Relaxed structures from a DFT study of Li on Ga's site in GaAlSb2 (P-4m2)

They can include metastable forms and reference structures, such as a clean host or a free molecule. Learned potentials proposed many of the starting structures, and made any amorphous part.

A periodic cell (Al12Ga11LiSb24, charge -2), relaxed in r2SCAN+rVV10 with forces of up to 0.12 eV/Å left:
48
Lattice="-4.3383 -8.6766 -6.1288 4.3383 -8.6766 6.1288 -8.6766 4.3383 6.1288" pbc="T T T"
Li -4.322 -8.668 -6.103
Al -2.222 -10.897 -3.077
Al -6.453 -6.463 -3.081
Al -2.222 -6.442 -3.064
Sb -6.503 -8.671 -1.56
Sb -2.162 -8.671 -1.587
Sb -2.153 -13.054 -1.53
Sb -6.499 -4.321 -1.504
Sb -2.13 -4.299 -1.508
Ga -4.32 -8.671 -0.042
Ga -0.023 -8.675 -0.021
Ga -8.71 -4.325 -0.045
Ga -4.312 -4.315 0
Ga -0.021 -13.056 0.053
Ga 0.011 -4.298 0.06
Sb 0.011 -15.219 1.504
Sb -4.333 -10.836 1.487
Sb -0.007 -10.841 1.49
Sb -8.696 -6.499 1.513
Sb -4.346 -6.509 1.508
Sb -0.008 -6.516 1.498
Sb -8.701 -2.174 1.534
Sb -4.318 -2.147 1.526
Sb 0.002 -2.127 1.498
Al -6.473 -10.895 3.072
Al -2.17 -10.845 3.054
Al 2.132 -10.8 3.073
Al 2.131 -6.577 3.081
Al -6.524 -6.518 3.06
Al -2.174 -6.517 3.061
Al -2.115 -2.205 3.057
Al -6.505 -2.147 3.054
Sb -6.552 -13.016 4.621
Sb -6.539 -8.693 4.598
Sb -2.193 -8.683 4.606
Sb 2.244 -8.694 4.629
Sb -2.192 -4.356 4.62
Sb -6.506 -4.332 4.593
Sb -6.513 0.019 4.602
Ga 0.044 -8.686 6.049
Ga -4.368 -8.68 6.133
Ga 0.01 -4.362 6.123
Ga -4.328 -0.006 6.123
Ga -4.351 -4.353 6.164
Sb 0.028 -6.542 7.633
Sb -4.34 -6.526 7.683
Sb -4.343 -2.168 7.673
Al -2.121 -6.459 9.198

A periodic cell (Al24Ga23LiSb48, charge -2), relaxed in r2SCAN+rVV10:
96
Lattice="8.6766 0 -12.2576 4.3383 13.0149 -6.1288 8.6766 4.3383 12.2576" pbc="T T T"
Al 10.901 10.811 -15.336
Sb 10.839 8.663 -13.772
Sb 10.853 13.014 -13.815
Sb 15.172 13.01 -13.82
Ga 13.017 8.666 -12.258
Ga 8.706 13.017 -12.267
Ga 13.014 13.016 -12.281
Ga 8.675 4.313 -12.187
Ga 8.684 8.676 -12.249
Sb 8.677 2.131 -10.756
Sb 8.67 6.524 -10.728
Sb 13.012 6.499 -10.725
Sb 8.683 10.846 -10.75
Sb 13.024 10.847 -10.742
Sb 17.35 15.167 -10.749
Al 6.563 2.2 -9.211
Al 10.791 2.201 -9.209
Al 6.512 6.531 -9.175
Al 10.837 6.516 -9.185
Al 15.192 10.848 -9.194
Al 6.542 10.903 -9.173
Al 10.849 10.861 -9.205
Sb 6.5 4.352 -7.65
Sb 10.834 8.696 -7.657
Sb 10.863 4.349 -7.641
Sb 6.486 8.705 -7.646
Sb 15.187 8.678 -7.647
Sb 6.475 13.018 -7.628
Sb 10.87 13.018 -7.645
Sb 15.209 13.019 -7.648
Ga 8.653 13.018 -6.187
Ga 4.348 4.34 -6.125
Ga 8.677 4.354 -6.135
Ga 13.015 4.351 -6.108
Ga 4.341 8.702 -6.061
Ga 8.658 8.697 -6.129
Ga 13.001 8.687 -6.137
Li 4.34 13.011 -6.126
Ga 13.036 13.018 -6.131
Ga 17.384 13.026 -6.124
Sb 4.346 2.174 -4.621
Sb 8.681 2.172 -4.619
Sb 4.331 6.492 -4.601
Sb 8.667 6.52 -4.602
Sb 13.016 6.533 -4.604
Sb 13.018 10.85 -4.599
Sb 17.358 10.846 -4.602
Sb 4.337 10.879 -4.626
Sb 8.657 10.866 -4.606
Sb 13.018 15.185 -4.597
Sb 17.374 15.199 -4.605
Al 6.512 2.163 -3.074
Al 10.847 2.174 -3.071
Al 6.497 6.503 -3.056
Al 10.84 6.507 -3.065
Al 6.453 10.81 -3.084
Al 10.83 10.844 -3.072
Al 15.203 15.184 -3.068
Al 2.205 2.116 -3.047
Al 2.173 6.486 -3.046
Al 15.16 6.461 -3.036
Al 15.189 10.832 -3.05
Sb 2.142 4.314 -1.518
Sb 6.487 4.328 -1.52
Sb 10.825 4.338 -1.518
Sb 15.216 4.335 -1.501
Sb 6.525 8.669 -1.507
Sb 10.853 8.676 -1.517
Sb 15.205 8.662 -1.514
Sb 10.846 13.013 -1.522
Sb 15.184 13.015 -1.518
Ga 13.04 4.336 -0.058
Ga 4.311 4.322 0.004
Ga 8.658 4.334 -0.005
Ga 8.686 8.663 0.015
Ga 13.032 8.665 0.006
Ga 8.648 13.012 -0.028
Ga 13.014 13.031 0.016
Sb 4.32 2.153 1.527
Sb 8.689 6.495 1.54
Sb 13.035 6.488 1.522
Sb 8.685 10.849 1.52
Sb 13.021 10.846 1.527
Sb 13.019 15.188 1.555
Al 6.493 2.17 3.061
Al 6.508 6.502 3.073
Al 10.871 6.501 3.068
Al 10.851 10.86 3.076
Al 10.818 15.233 3.081
Sb 6.512 4.335 4.621
Sb 10.855 4.335 4.616
Sb 10.848 8.677 4.607
Sb 10.875 13.032 4.609
Ga 8.682 8.659 6.148
Ga 8.685 4.337 6.152
Sb 8.679 6.501 7.686

A periodic cell (Al12Ga11LiSb24, charge -2), relaxed in HSE06:
48
Lattice="-4.3383 -8.6766 -6.1288 4.3383 -8.6766 6.1288 -8.6766 4.3383 6.1288" pbc="T T T"
Li -4.322 -8.667 -6.103
Al -2.222 -10.898 -3.075
Al -6.453 -6.463 -3.079
Al -2.221 -6.442 -3.066
Sb -6.504 -8.673 -1.566
Sb -2.162 -8.67 -1.594
Sb -2.154 -13.056 -1.536
Sb -6.499 -4.321 -1.51
Sb -2.131 -4.301 -1.514
Ga -4.32 -8.671 -0.042
Ga -0.023 -8.674 -0.021
Ga -8.71 -4.325 -0.046
Ga -4.312 -4.314 0.001
Ga -0.021 -13.055 0.053
Ga 0.011 -4.298 0.06
Sb 0.009 -15.218 1.511
Sb -4.334 -10.835 1.494
Sb -0.005 -10.841 1.496
Sb -8.698 -6.499 1.52
Sb -4.344 -6.509 1.514
Sb -0.009 -6.515 1.505
Sb -8.699 -2.174 1.54
Sb -4.319 -2.146 1.533
Sb 0.004 -2.127 1.503
Al -6.473 -10.895 3.073
Al -2.169 -10.845 3.052
Al 2.132 -10.801 3.075
Al 2.132 -6.577 3.079
Al -6.523 -6.518 3.058
Al -2.174 -6.517 3.063
Al -2.114 -2.205 3.055
Al -6.505 -2.148 3.056
Sb -6.553 -13.018 4.615
Sb -6.539 -8.692 4.592
Sb -2.194 -8.686 4.6
Sb 2.244 -8.693 4.622
Sb -2.192 -4.355 4.614
Sb -6.507 -4.334 4.586
Sb -6.513 0.02 4.596
Ga 0.044 -8.686 6.049
Ga -4.368 -8.679 6.134
Ga 0.01 -4.362 6.124
Ga -4.328 -0.006 6.124
Ga -4.352 -4.352 6.164
Sb 0.029 -6.542 7.639
Sb -4.341 -6.525 7.69
Sb -4.341 -2.168 7.679
Al -2.12 -6.46 9.196

A periodic cell (Al12Ga11LiSb24, charge -1, net moment 1 μB), relaxed in HSE06:
48
Lattice="-4.3383 -8.6766 -6.1288 4.3383 -8.6766 6.1288 -8.6766 4.3383 6.1288" pbc="T T T"
Li -4.338 -8.668 -6.117
Al -2.203 -10.882 -3.085
Al -6.484 -6.478 -3.081
Al -2.194 -6.461 -3.075
Sb -6.516 -8.674 -1.55
Sb -2.172 -8.674 -1.572
Sb -2.175 -13.056 -1.548
Sb -6.502 -4.318 -1.52
Sb -2.154 -4.295 -1.527
Ga -8.71 -4.33 -0.064
Ga -0.02 -13.064 -0.006
Ga -4.335 -8.671 -0.039
Ga -4.325 -4.317 -0.009
Ga 0.005 -4.291 0.011
Sb 0.003 -15.191 1.545
Sb -0.009 -10.856 1.49
Sb -4.339 -10.841 1.488
Sb -8.691 -6.496 1.512
Sb -4.351 -6.506 1.507
Sb -0.013 -6.507 1.498
Sb -8.69 -2.171 1.52
Sb -4.331 -2.148 1.523
Sb -0.007 -2.147 1.536
Al -2.175 -10.848 3.035
Al -6.524 -6.516 3.047
Al -2.181 -6.515 3.045
Al -6.51 -2.154 3.044
Al -6.481 -10.905 3.056
Al 2.138 -10.793 3.051
Al 2.135 -6.577 3.057
Al -2.144 -2.196 3.057
Sb -6.56 -13.012 4.626
Sb -6.528 -8.699 4.578
Sb -2.196 -8.684 4.589
Sb 2.219 -8.688 4.627
Sb -2.191 -4.361 4.607
Sb -6.508 -4.336 4.583
Sb -6.509 0.017 4.59
Ga 0.024 -8.684 6.044
Ga -4.365 -8.677 6.116
Ga -4.351 -4.352 6.142
Ga 0 -4.36 6.113
Ga -8.694 -4.337 6.092
Ga -4.339 -0.006 6.125
Sb 0.01 -6.537 7.635
Sb -4.339 -6.522 7.673
Sb -4.344 -2.177 7.665
Al -2.134 -6.455 9.192

A periodic cell (Al12Ga11LiSb24, charge -2), relaxed in DD-RSH-CAM:
48
Lattice="-4.3383 -8.6766 -6.1288 4.3383 -8.6766 6.1288 -8.6766 4.3383 6.1288" pbc="T T T"
Li -4.322 -8.67 -6.105
Al -2.22 -10.892 -3.081
Al -6.452 -6.468 -3.084
Al -2.217 -6.449 -3.068
Sb -6.505 -8.672 -1.568
Sb -2.166 -8.672 -1.589
Sb -2.156 -13.047 -1.541
Sb -6.505 -4.324 -1.518
Sb -2.135 -4.304 -1.52
Ga -8.667 -8.682 -0.004
Ga -4.325 -8.671 -0.036
Ga -0.022 -8.675 -0.017
Ga -8.716 -4.325 -0.048
Ga -4.317 -4.314 -0.002
Ga -0.02 -13.062 0.053
Ga 0.011 -4.293 0.058
Sb 0.012 -15.227 1.514
Sb -4.333 -10.837 1.501
Sb -0.003 -10.846 1.502
Sb -8.693 -6.497 1.522
Sb -4.343 -6.506 1.52
Sb -0.006 -6.511 1.51
Sb -8.696 -2.173 1.539
Sb -4.321 -2.149 1.535
Sb 0.002 -2.122 1.509
Al -6.477 -10.894 3.073
Al -2.168 -10.846 3.053
Al 2.136 -10.798 3.079
Al 2.137 -6.573 3.082
Al -6.522 -6.519 3.059
Al -2.172 -6.517 3.062
Al -6.506 -2.151 3.054
Al -2.116 -2.2 3.053
Sb -6.557 -13.014 4.609
Sb -6.537 -8.693 4.588
Sb -2.189 -8.684 4.598
Sb 2.244 -8.69 4.62
Sb -2.191 -4.353 4.606
Sb -6.508 -4.335 4.583
Sb -6.511 0.015 4.591
Ga -4.366 -8.677 6.133
Ga 0.047 -8.683 6.055
Ga 0.008 -4.362 6.124
Ga -4.351 -4.354 6.16
Sb 0.025 -6.54 7.647
Sb -4.339 -6.524 7.691
Sb -4.341 -2.169 7.677
Al -2.124 -6.46 9.203

A periodic cell (Al12Ga11LiSb24, charge -1, net moment 1 μB), relaxed in DD-RSH-CAM:
48
Lattice="-4.3383 -8.6766 -6.1288 4.3383 -8.6766 6.1288 -8.6766 4.3383 6.1288" pbc="T T T"
Li -4.337 -8.668 -6.114
Al -2.205 -10.882 -3.086
Al -6.484 -6.478 -3.081
Al -2.195 -6.46 -3.075
Sb -2.174 -13.057 -1.555
Sb -6.516 -8.674 -1.557
Sb -2.171 -8.674 -1.581
Sb -6.504 -4.318 -1.524
Sb -2.152 -4.293 -1.533
Ga -8.715 -4.33 -0.065
Ga -0.02 -13.069 -0.006
Ga -4.334 -8.67 -0.041
Ga -4.324 -4.316 -0.009
Ga 0.006 -4.287 0.011
Sb 0.003 -15.201 1.548
Sb -0.008 -10.858 1.494
Sb -4.34 -10.84 1.494
Sb -8.693 -6.495 1.517
Sb -4.351 -6.507 1.513
Sb -0.013 -6.505 1.503
Sb -8.691 -2.172 1.526
Sb -4.331 -2.146 1.529
Sb -0.008 -2.137 1.538
Al -2.175 -10.848 3.034
Al -6.526 -6.517 3.047
Al -2.18 -6.515 3.045
Al -6.51 -2.153 3.044
Al -6.481 -10.906 3.057
Al 2.137 -10.792 3.052
Al 2.135 -6.579 3.058
Al -2.143 -2.195 3.056
Sb -6.572 -13.012 4.625
Sb -6.529 -8.7 4.571
Sb -2.195 -8.685 4.584
Sb 2.233 -8.689 4.626
Sb -2.192 -4.361 4.601
Sb -6.507 -4.336 4.577
Sb -6.509 0.018 4.583
Ga 0.03 -8.684 6.041
Ga -4.366 -8.677 6.116
Ga -4.352 -4.352 6.144
Ga 0.001 -4.36 6.113
Ga -8.694 -4.337 6.092
Ga -4.338 -0.006 6.125
Sb 0.01 -6.539 7.641
Sb -4.339 -6.523 7.681
Sb -4.344 -2.177 7.673
Al -2.134 -6.453 9.193
